{"compound": "a-InGaZnO4 (cooling rate 270 K/ps)", "system": "O atom (bonded to 2 In and 2 Zn; 1.71 Å from the defect) at an O vacancy (charge +2; the missing O was bonded to 3 In and 1 Zn; nearest metals In at 1.8 Å, Zn at 2.2 Å, In at 2.4 Å, In at 2.6 Å and Zn at 3.3 Å)", "method": "r2SCAN", "remark": "such values missed their lab check; a learned potential made the glass; includes a lasting rearrangement of the glass", "electric quadrupole coupling constant C_Q of the O-17 nucleus [MHz]": 3.18, "quadrupole asymmetry parameter η": 0.68}